| compound | space group | method | result |
|---|---|---|---|
| Hg2CdS3 | No. 36 | r2SCAN+rVV10 | rms displacement along one axis at 298 K (Hg) 0.195 Å; rms displacement along one axis at 298 K (Cd) 0.150 Å; rms displacement along one axis at 298 K (S) 0.141 Å |
| ordered Mg0.25Zn0.75S | No. 6 | r2SCAN meta-GGA | rms displacement along one axis at 298 K (Mg) 0.106 Å; rms displacement along one axis at 298 K (Zn) 0.105 Å; rms displacement along one axis at 298 K (S) 0.093 Å |
| PdAsS | No. 198 | r2SCAN meta-GGA | rms displacement along one axis at 298 K (Pd) 0.077 Å; rms displacement along one axis at 298 K (As) 0.077 Å; rms displacement along one axis at 298 K (S) 0.083 Å |
| Cu3AsSe2S2 | No. 42 | r2SCAN meta-GGA | rms displacement along one axis at 298 K (Cu) 0.124 Å; rms displacement along one axis at 298 K (As) 0.089 Å; rms displacement along one axis at 298 K (Se) 0.100 Å; rms displacement along one axis at 298 K (S) 0.100 Å |
| AgBi2RhO6 | No. 146 | r2SCAN meta-GGA | rms displacement along one axis at 298 K (Ag) 0.132 Å; rms displacement along one axis at 298 K (Bi) 0.081 Å; rms displacement along one axis at 298 K (Rh) 0.073 Å; rms displacement along one axis at 298 K (O) 0.104 Å |
| CoZr2S4 | No. 8 | r2SCAN meta-GGA | rms displacement along one axis at 298 K (Co) 0.088 Å; rms displacement along one axis at 298 K (Zr) 0.079 Å; rms displacement along one axis at 298 K (S) 0.081 Å |
| Sr2P7Br | No. 198 | r2SCAN meta-GGA | rms displacement along one axis at 298 K (Sr) 0.184 Å; rms displacement along one axis at 298 K (P) 0.129 Å; rms displacement along one axis at 298 K (Br) 0.214 Å |
| AgCuZnGeTe4 | I-4 | r2SCAN+rVV10 | rms displacement along one axis at 298 K (Ag) 0.157 Å; rms displacement along one axis at 298 K (Cu) 0.136 Å; rms displacement along one axis at 298 K (Zn) 0.132 Å; rms displacement along one axis at 298 K (Ge) 0.107 Å; rms displacement along one axis at 298 K (Te) 0.115 Å |